crystal, symmetry, theory, remark, result
CdMn2ZrO6, "R3, no. 146", PBEsol, -, shear modulus (Hill average) 55.85 GPa; Young's modulus (Hill average) 150.1 GPa; elastic constant C11 292.9 GPa; elastic constant C12 167.1 GPa; elastic constant C13 110.2 GPa; elastic constant C33 171.4 GPa
MgIn2HfO6, R3, MACE-MPA-0 (machine-learned potential), -, shear modulus (Hill average) 67.35 GPa; Young's modulus (Hill average) 175.5 GPa; elastic constant C11 259.4 GPa; elastic constant C12 119.6 GPa; elastic constant C13 92.31 GPa; elastic constant C33 217.1 GPa
KNa2H3, "Immm, no. 71", PBEsol, -, shear modulus (Hill average) 12.41 GPa; Young's modulus (Hill average) 30.30 GPa; Poisson's ratio (Hill average) 0.221; longitudinal speed of sound in a polycrystal 4.911 km/s; transverse speed of sound in a polycrystal 2.938 km/s
PdPt5Fe2, I4/mmm, PET-OMat-S (machine-learned potential), not the ground state, shear modulus (Hill average) 79.30 GPa; Young's modulus (Hill average) 209.6 GPa; elastic constant C11 327.2 GPa; elastic constant C12 101.3 GPa; elastic constant C13 159.0 GPa; elastic constant C33 265.1 GPa
Cs2HfSe3, "Cmcm, no. 63", PBEsol, -, shear modulus (Hill average) 8.61 GPa; Young's modulus (Hill average) 22.79 GPa; Poisson's ratio (Hill average) 0.324; longitudinal speed of sound in a polycrystal 2.509 km/s; transverse speed of sound in a polycrystal 1.280 km/s
SbAlPAs, Cc, MACE-MPA-0 (machine-learned potential), -, shear modulus (Hill average) 17.94 GPa; Young's modulus (Hill average) 46.89 GPa; Poisson's ratio (Hill average) 0.307; longitudinal speed of sound in a polycrystal 3.802 km/s; transverse speed of sound in a polycrystal 2.008 km/s; elastic Debye temperature 232.5 K
CaRh3GaGe, "P-6m2, no. 187", HSE06, -, shear modulus (Hill average) 79.17 GPa; Young's modulus (Hill average) 200.9 GPa; elastic constant C11 220.6 GPa; elastic constant C12 74.74 GPa; elastic constant C13 108.9 GPa; elastic constant C33 311.9 GPa
SrAuPdSi2, "I-4m2, no. 119", PET-OMAD-S (machine-learned potential), -, shear modulus (Hill average) 47.74 GPa; Young's modulus (Hill average) 123.4 GPa; elastic constant C11 162.1 GPa; elastic constant C12 50.95 GPa; elastic constant C13 76.14 GPa; elastic constant C33 161.4 GPa
MgHfZn, "I4mm, no. 107", PET-OMat-S (machine-learned potential), -, shear modulus (Hill average) 38.10 GPa; Young's modulus (Hill average) 97.13 GPa; elastic constant C11 106.9 GPa; elastic constant C12 62.81 GPa; elastic constant C13 54.51 GPa; elastic constant C33 92.99 GPa
Ba3SSe2, "Immm, no. 71", PET-OMAD-S (machine-learned potential), -, shear modulus (Hill average) 21.50 GPa; Young's modulus (Hill average) 54.63 GPa; Poisson's ratio (Hill average) 0.270; longitudinal speed of sound in a polycrystal 3.743 km/s; transverse speed of sound in a polycrystal 2.100 km/s; elastic Debye temperature 214.4 K
WPtAg, "P4/nmm, no. 129", PET-OMat-S (machine-learned potential), -, shear modulus (Hill average) 63.39 GPa; Young's modulus (Hill average) 169.4 GPa; elastic constant C11 338.1 GPa; elastic constant C12 96.84 GPa; elastic constant C13 116.0 GPa; elastic constant C33 232.1 GPa
Ta5Pt3, "Cmmm, no. 65", PET-MAD-S 1.6 (machine-learned potential), -, shear modulus (Hill average) 48.38 GPa; Young's modulus (Hill average) 134.6 GPa; Poisson's ratio (Hill average) 0.391; longitudinal speed of sound in a polycrystal 3.824 km/s; transverse speed of sound in a polycrystal 1.618 km/s; elastic Debye temperature 212.9 K
Zn2AlIn3O8, R-3m, PBEsol, -, shear modulus (Hill average) 67.91 GPa; Young's modulus (Hill average) 178.0 GPa; highest zone-centre vibration of the computed cell 613.3 cm⁻¹; energy of mixing from ZnAl2O4 and ZnIn2O4 in the Fd-3m structure 48.59 meV/atom; Poisson's ratio (Hill average) 0.310; longitudinal speed of sound in a polycrystal 6.269 km/s
HgSiAsH, P3m1, rev-vdW-DF2, -, shear modulus (Hill average) 11.15 GPa; Young's modulus (Hill average) 28.08 GPa; elastic constant C11 75.56 GPa; elastic constant C12 15.70 GPa; elastic constant C13 5.36 GPa
ScCuNiSn, F-43m, PET-OMat-S (machine-learned potential), -, shear modulus (Hill average) 43.83 GPa; Young's modulus (Hill average) 116.7 GPa; elastic constant C11 143.4 GPa; elastic constant C12 101.3 GPa; elastic constant C44 71.31 GPa; Poisson's ratio (Hill average) 0.331
AgPbP, "R3m, no. 160", PET-OMat-S+D3(BJ) (machine-learned potential), -, shear modulus (Hill average) 11.28 GPa; Young's modulus (Hill average) 30.76 GPa; elastic constant C11 52.18 GPa; elastic constant C12 13.28 GPa; elastic constant C13 23.38 GPa; elastic constant C33 166.0 GPa